Calculated properties

single N-for-O substitution in amorphous-phase InGaZnO₄, Fermi level at Ec, reference states 1/2 N₂ and 1/2 O₂, first shell of the O site before defect formation: Ga 1.86 Å, In 2.17 Å, Zn 2.18 Å, Zn 2.19 Å by DD-PBE0 (remark: a learned potential made the glass; not checked against measurements, and a related check on crystals missed; a single hole may be bound too weakly; one site in one model) => E_f (q = 0) 4.45 eV